Simulation summary

compound, system, theory, bond-averaged d(Pb–host) for Pb in the surface atomic layer [Å], mean distance from Pb in the second atomic layer to its bonded host neighbours [Å], average bond length between Pb in the third atomic layer and its host neighbors [Å], mean length of the Pb atom's bonds to the host (in the fourth atomic layer) [Å], average Pb–host bond length for Pb in the sixth atomic layer [Å]
Si(110)-H surface, "neutral Pb atom on Si's site, cell cross-section 1.25 nm² parallel to the surface", r²SCAN+rVV10, 2.61, 2.60, 2.58, 2.58, 2.57